Simulation summary

* Rb2VBr5 (I4mm): rSCAN net spin moment 0.25 μB/atom
* W2VSe4Te2 (P3m1), -3% biaxial strain in the (0001) plane: rVV10 net spin moment 0.10 μB/atom
* FeMnO3 (P21/m), at 4 GPa: DFT (r2SCAN) net spin moment 1.40 μB/atom
* Cr₃NiAl₄ (#123): DFT-PBEsol net spin moment 0.94 μB/atom
* CaSc₂FeO₆ (#148): SCAN net spin moment 0.20 μB/atom
* CsVI₆ (#216): DFT (r2SCAN) net spin moment 0.01 μB/atom
* Fe7Co5MnNi (P4mm): DFT-PBEsol (remark: doubtful) net spin moment 2.06 μB/atom
* Cu₂GaMnSe₄ (#121): DFT (LDA) net spin moment 0.50 μB/atom
* Ta₅Mn₄Fe (#123): DFT (r2SCAN) net spin moment 0.08 μB/atom
* CrPd₂Ag (#123), pressurized to 8 GPa: rVV10 net spin moment 0.85 μB/atom
* MnFeCo₂As₂ (#26): DFT-PBEsol net spin moment 0.88 μB/atom
* WFe₃Ni₄ (#139), pressurized to 4 GPa: DFT (r2SCAN) net spin moment 1.13 μB/atom
* SrCuO2 (Cmcm), +2% uniaxial strain along [010]: DFT-PBEsol net spin moment 0.04 μB/atom
* Co5Ge3 (Cmmm), +2.4% biaxial strain in the (010) plane, other dimensions held: DFT (r2SCAN) net spin moment 0.30 μB/atom
* CoAgCu₂ (#10): DFT (LDA) net spin moment 0.33 μB/atom
* L10 MnGa (#123), +3% uniaxial deformation along [110]: DFT (LDA) (remark: not the ground state) net spin moment 0.00 μB/atom
* WCrNi₆ (#25), +2% [010] uniaxial strain, lateral dimensions fixed: vdW-DF2 net spin moment 0.00 μB/atom
* Pd₄CoNi₄ (#139): hybrid DFT (HSE06) net spin moment 0.77 μB/atom
* Co₄PtNi (#187): hybrid DFT (HSE06) net spin moment 1.62 μB/atom
* Na6CrFeSi2C2O14 (Pm), +2.25% shear strain between [010] and [100]: LDA+U (remark: not the ground state) net spin moment 0.31 μB/atom
* UPt₅Al₂ (#139): DFT (r2SCAN) net spin moment 0.32 μB/atom
* Sr₂FeTaO₆ (#123), +2% equibiaxial strain in (001): DFT (r2SCAN) net spin moment 0.49 μB/atom
* Mo₃VS₃Se₅ (#156): GAM net spin moment 0.07 μB/atom
* BaPrAlO₄ (#63): N12 net spin moment 0.29 μB/atom